{"formula": "Cu4O2SeS", "sg": "P2", "case": "-1.5% biaxial strain in the (001) plane", "xc": "PBEsol", "electronic DOS in a window of about ±0.2 eV centered on the Fermi energy [states/eV per atom]": 0.426, "energy difference ΔE with respect to the unstrained lattice [meV per atom]": 2.638}
{"formula": "TaWMoRu", "sg": "F-43m", "case": "+3% biaxial strain in the (001) plane, other dimensions held", "xc": "PBE", "electronic DOS in a window of about ±0.2 eV centered on the Fermi energy [states/eV per atom]": 0.865, "mean carrier speed at the Fermi energy [10⁵ m/s]": 3.482, "energy difference ΔE with respect to the unstrained lattice [meV per atom]": 52.21, "direction-averaged in-plane stress σ_ip (positive for tension) [GPa]": 16.11}
{"formula": "ordered Hf0.4Zr0.6N", "sg": "R-3m", "xc": "LDA", "electronic DOS in a window of about ±0.2 eV centered on the Fermi energy [states/eV per atom]": 0.324}
{"formula": "bcc In", "xc": "PBE", "electronic DOS in a window of about ±0.2 eV centered on the Fermi energy [states/eV per atom]": 0.462, "mean carrier speed at the Fermi energy [10⁵ m/s]": 15.14}
{"formula": "BaTi2HfO6", "sg": "P4/mmm", "case": "at 8 GPa", "xc": "PBEsol", "electronic DOS in a window of about ±0.2 eV centered on the Fermi energy [states/eV per atom]": 0.438}
{"formula": "RuCuAl2", "sg": "P4/mmm", "xc": "PBEsol", "electronic DOS in a window of about ±0.2 eV centered on the Fermi energy [states/eV per atom]": 0.302, "mean carrier speed at the Fermi energy [10⁵ m/s]": 6.543, "arithmetic mean of the Voigt and Reuss shear moduli [GPa]": 91.43, "VRH Young's modulus [GPa]": 232.2, "elastic stiffness constant C11 [GPa]": 260.2, "elastic stiffness constant C12 [GPa]": 126.0}
{"formula": "L12 TaIr3", "xc": "LDA", "electronic DOS in a window of about ±0.2 eV centered on the Fermi energy [states/eV per atom]": 0.390, "mean carrier speed at the Fermi energy [10⁵ m/s]": 5.876}
{"formula": "Co7GeSi", "sg": "P3m1", "case": "at 3 GPa", "xc": "PBE", "electronic DOS in a window of about ±0.2 eV centered on the Fermi energy [states/eV per atom]": 1.105, "spin polarisation in the vicinity of the Fermi level [%]": -59.06, "maximum site-projected spin moment [Bohr magnetons]": 1.531}
{"formula": "MgIrP2", "sg": "R3m", "xc": "LAK", "electronic DOS in a window of about ±0.2 eV centered on the Fermi energy [states/eV per atom]": 0.432, "mean carrier speed at the Fermi energy [10⁵ m/s]": 4.953}
{"formula": "RuCuAl", "sg": "Fmmm", "case": "+0.8% uniaxial strain along [001]", "xc": "PBEsol", "electronic DOS in a window of about ±0.2 eV centered on the Fermi energy [states/eV per atom]": 0.611, "energy difference ΔE with respect to the unstrained lattice [meV per atom]": 0.433, "stress along the uniaxial loading direction (positive for tension) [GPa]": 1.125}
{"formula": "Zn2PbBi", "sg": "Pm", "xc": "LDA", "electronic DOS in a window of about ±0.2 eV centered on the Fermi energy [states/eV per atom]": 0.416, "mean carrier speed at the Fermi energy [10⁵ m/s]": 9.334}
{"formula": "TaMoSe2Te2", "sg": "P3m1", "xc": "optB88-vdW", "electronic DOS in a window of about ±0.2 eV centered on the Fermi energy [states/eV per atom]": 0.508}
{"formula": "B2 HfRu", "sg": "Pm-3m", "xc": "PBEsol", "electronic DOS in a window of about ±0.2 eV centered on the Fermi energy [states/eV per atom]": 0.231, "mean carrier speed at the Fermi energy [10⁵ m/s]": 7.269, "polarization-averaged intraband plasma energy [eV]": 4.442, "orientationally averaged ρλ figure of merit [10⁻¹⁶ Ω m²]": 20.78}
{"formula": "K2NiF4-type Sr2VO4", "case": "-1.5% biaxial strain in the (110) plane", "xc": "vdW-DF-cx", "electronic DOS in a window of about ±0.2 eV centered on the Fermi energy [states/eV per atom]": 0.326, "spin polarisation in the vicinity of the Fermi level [%]": 82.67, "maximum site-projected spin moment [Bohr magnetons]": 0.723}
{"formula": "Hf2VWMn4", "sg": "R-3m", "xc": "PBEsol", "electronic DOS in a window of about ±0.2 eV centered on the Fermi energy [states/eV per atom]": 0.616, "spin polarisation in the vicinity of the Fermi level [%]": -19.86, "maximum site-projected spin moment [Bohr magnetons]": 0.188}
{"formula": "TiMo", "sg": "R-3m", "case": "at 1.5 GPa", "xc": "r²SCAN", "electronic DOS in a window of about ±0.2 eV centered on the Fermi energy [states/eV per atom]": 1.130, "mean carrier speed at the Fermi energy [10⁵ m/s]": 4.318}
{"formula": "B2 NbRu", "sg": "Pm-3m", "xc": "LDA", "electronic DOS in a window of about ±0.2 eV centered on the Fermi energy [states/eV per atom]": 1.458, "mean carrier speed at the Fermi energy [10⁵ m/s]": 3.345}
{"formula": "TiHfCN", "sg": "P4/mmm", "case": "-2.4% biaxial strain in the (100) plane, other dimensions held", "xc": "PBEsol", "electronic DOS in a window of about ±0.2 eV centered on the Fermi energy [states/eV per atom]": 0.284, "mean carrier speed at the Fermi energy [10⁵ m/s]": 6.849, "energy difference ΔE with respect to the unstrained lattice [meV per atom]": 28.77, "direction-averaged in-plane stress σ_ip (positive for tension) [GPa]": -18.56}
{"formula": "TaW6Mo", "sg": "R-3m", "case": "+4.5% shear strain between [0001] and [1-100]", "xc": "PBEsol", "electronic DOS in a window of about ±0.2 eV centered on the Fermi energy [states/eV per atom]": 0.400, "energy difference ΔE with respect to the unstrained lattice [meV per atom]": 15.41, "τ [GPa]": 6.933}
{"formula": "ZrSi4Ge5", "sg": "I-4m2", "xc": "r²SCAN+SOC", "electronic DOS in a window of about ±0.2 eV centered on the Fermi energy [states/eV per atom]": 0.197}
{"formula": "Ir2PtNiSi4", "sg": "Amm2", "xc": "PBEsol", "electronic DOS in a window of about ±0.2 eV centered on the Fermi energy [states/eV per atom]": 0.281}
{"formula": "CrB-type VB", "sg": "Cmcm", "case": "+1.5% biaxial strain in the (001) plane", "xc": "WC", "electronic DOS in a window of about ±0.2 eV centered on the Fermi energy [states/eV per atom]": 0.320, "mean carrier speed at the Fermi energy [10⁵ m/s]": 3.809}
{"formula": "WReS4", "sg": "P-6m2", "xc": "rVV10", "electronic DOS in a window of about ±0.2 eV centered on the Fermi energy [states/eV per atom]": 0.651}
{"formula": "Al2Te3", "sg": "P-3m1", "xc": "PBE", "electronic DOS in a window of about ±0.2 eV centered on the Fermi energy [states/eV per atom]": 0.342}
{"formula": "RuNiCu", "sg": "Fmm2", "xc": "AM05", "electronic DOS in a window of about ±0.2 eV centered on the Fermi energy [states/eV per atom]": 1.458, "mean carrier speed at the Fermi energy [10⁵ m/s]": 2.549}
{"formula": "Y3TiO6", "sg": "P-62m", "case": "+1.5% biaxial strain in the (0001) plane", "xc": "PBEsol", "electronic DOS in a window of about ±0.2 eV centered on the Fermi energy [states/eV per atom]": 0.458, "spin polarisation in the vicinity of the Fermi level [%]": 69.97, "maximum site-projected spin moment [Bohr magnetons]": 0.499, "energy difference ΔE with respect to the unstrained lattice [meV per atom]": 3.118, "direction-averaged in-plane stress σ_ip (positive for tension) [GPa]": 2.137}
{"formula": "BaSc2ZrS4", "sg": "C2/m", "case": "+1.5% biaxial strain in the (001) plane, other dimensions held", "xc": "PBE", "electronic DOS in a window of about ±0.2 eV centered on the Fermi energy [states/eV per atom]": 0.430, "energy difference ΔE with respect to the unstrained lattice [meV per atom]": 5.513, "direction-averaged in-plane stress σ_ip (positive for tension) [GPa]": 2.604}
{"formula": "Ga2SeTe2", "case": "sheet, on the lattice of Sb2SeTe2", "xc": "r²SCAN", "electronic DOS in a window of about ±0.2 eV centered on the Fermi energy [states/eV per atom]": 0.551}
{"formula": "RuNiAl3", "sg": "I4mm", "xc": "SCAN", "electronic DOS in a window of about ±0.2 eV centered on the Fermi energy [states/eV per atom]": 0.301}
{"formula": "LiLu2Pt", "sg": "Fm-3m", "xc": "r²SCAN", "electronic DOS in a window of about ±0.2 eV centered on the Fermi energy [states/eV per atom]": 0.705, "mean carrier speed at the Fermi energy [10⁵ m/s]": 3.141}
{"formula": "RuPtInSb", "sg": "Cm", "case": "+2.4% biaxial strain in the (001) plane", "xc": "PBE", "electronic DOS in a window of about ±0.2 eV centered on the Fermi energy [states/eV per atom]": 0.501, "energy difference ΔE with respect to the unstrained lattice [meV per atom]": 14.93, "direction-averaged in-plane stress σ_ip (positive for tension) [GPa]": 4.823}
{"formula": "TaVS2Se2", "sg": "P3m1", "xc": "LDA", "electronic DOS in a window of about ±0.2 eV centered on the Fermi energy [states/eV per atom]": 0.692, "spin polarisation in the vicinity of the Fermi level [%]": -19.75, "maximum site-projected spin moment [Bohr magnetons]": 0.737}